HSEsol run on CaCu₂TeBr₂ (space group P3̄m1, #164) finished: magnetic moment per atom = 0.00 Bohr magnetons per atom
r2SCAN run on LiLuMo₂O₈ (space group I4̄, #82) finished: density = 5.86 g/cm3, decomposition energy (negative if stable) = 6 meV atom⁻¹, cohesive energy (E_coh) = 5.89 eV atom⁻¹
r2SCAN run on YMn₄Ag₃ (space group P4/mmm, #123) finished: largest site-resolved magnetic moment = 4.06 μ_B, magnetization = 0.00 T, abs(P(EF)) = 0.0 %, energy of the lowest non-ferromagnetic order relative to the ferromagnetic state = -273 meV per magnetic atom
PBEsol+DMFT at 600 K run on NiF₃ (space group R3̄, #148), double counting: following, kelvin: 600 finished: magnetic-ion contribution to the states at the poorer edge of the DMFT gap (0 if there is no gap or a wide band sets it) = 46 %
r2SCAN+rVV10 run on RbLiMn₂As₂ (space group P4/nmm, #129) finished: ΔHf = -0.67 eV atom⁻¹
r2SCAN+rVV10 run on Tl₂YAgTe₃ (space group P2₁/m, #11) finished: density = 7.41 g/cm3, decomposition energy (negative if stable) = 15 meV atom⁻¹, cohesive energy (E_coh) = 3.62 eV atom⁻¹
r2SCAN run on BaHgO₂ (space group P6₃22, #182) finished: calculated energy band gap = 2.82 eV
r2SCAN run on NH4SnN2I3 (space group R3m) finished: density = 2.92 g/cm3, decomposition energy (negative if stable) = 34 meV atom⁻¹, cohesive energy (E_coh) = 3.17 eV atom⁻¹
r2SCAN+U fit to orders run on Fe₃Cr₃O₈ (space group Pmma, #51), transition: Curie finished: Curie-Weiss temperature from energy mapping = -329 K
r2SCAN+rVV10 run on VTcI₆ (space group Fdd2, #43) finished: calculated minimum vertical gap between the valence and conduction bands = 0.40 eV
r2SCAN run on NaInCr₄Te₈ (space group F4̄3m, #216) finished: average volume per atom = 29.2 Å3/atom
HSE06 run on CsTiBO₄ (space group F4̄3m, #216) finished: calculated minimum vertical gap between the valence and conduction bands = 5.88 eV, density = 3.89 g/cm3, decomposition energy (negative if stable) = 30 meV atom⁻¹